Calculated properties

| Crystal | Case | Method | Remark | E_t − E_V (+3/+2, m-HfO2) [eV] | E_t − E_V (+2/+1, m-HfO2) [eV] |
|---|---|---|---|---|---|
| an O vacancy with added H near the interface of monoclinic HfO2(001) on amorphous SiO2 | 2.0 Å into the amorphous SiO2 from interface 1 | hybrid DFT (HSE06) | one site in one model; a metastable level; the passivant doesn't stay bonded at the defect; includes a wider rearrangement of the stack; this method missed its lab check | 4.92 | 0.58 |